Computed values

In₄Sn₃O₁₂(001) [P1̄] on top of InSe(0001) [R3m]
functional: r2SCAN+rVV10
W_sep: 0.32 J/m2
shortest nearest-neighbour distance across the interface: 2.86 Å
interface dipole: 0.49 eV

CdSiAs₂(110) [I4̄2d]/AgGaSe₂(110) [I4̄2d] heterostructure, coincidence cell 3
functional: DFT-HSE06
remark: this method missed its lab check
VBO (CdSiAs₂ − AgGaSe₂): 0.48 eV
CBO (CdSiAs₂ − AgGaSe₂): 0.54 eV